Computed values

trigonal SrGaGeH (P3m1, #156) by DFT-PBEsol -> volume 19 Å³ per atom
Ta2Nb3N5 (C2/m), at 4 GPa by optB88-vdW -> density of states within about 0.2 eV of the Fermi level 0.360 states/eV per atom
ZnO (F-43m) by DFT-PBEsol (remark: doubtful: it includes the strain energy of another functional's geometry) -> energy relative to the P42/mnm structure -24.09 meV/atom
SnHgSeTe (Pmm2) by PET-MAD-S 1.6 (machine-learned potential) -> energy of formation -0.2 eV per atom
trigonal Cd2SSe (P3m1, #156) by DFT-r2SCAN -> volume 27 Å³ per atom
α-Ga2O3 (R-3c, #167), +0.75% uniaxial strain along [1-100] by MACE-MPA-0 (machine-learned potential) -> energy relative to the unstrained cell 0.420 meV/atom, uniaxial stress, positive in tension 1.795 GPa
monoclinic TiSiO4 (P2, #3), +1.5% shear strain between [100] and [001] by DFT-PBEsol (remark: doubtful) -> mean electron mass 5.05 electron masses
WMoO6, sheet, +0.75% biaxial strain in its plane by HSE03 -> computed smallest direct gap 3.275 eV
CoNi2Ge6 (Immm) by vdW-DF-cx (remark: doubtful: it includes the strain energy of another functional's geometry) -> energy of formation -0.1 eV per atom
Mg4Se3Te (P3m1) by SevenNet-0+D3(BJ) (machine-learned potential) -> shear modulus (Hill average) 17.28 GPa, Young's modulus (Hill average) 46.26 GPa, elastic constant C11 77.12 GPa, elastic constant C12 39.39 GPa, elastic constant C13 33.02 GPa, elastic constant C33 67.25 GPa
wurtzite AlSb, -2.25% uniaxial strain along [0001], other dimensions held by PET-OMat-S (machine-learned potential) -> lowest optical phonon at the zone centre (negative if imaginary) 44.76 cm⁻¹
trigonal GaInNAs (P3m1, #156) by PET-MAD-S 1.6 (machine-learned potential) -> bulk modulus 90 GPa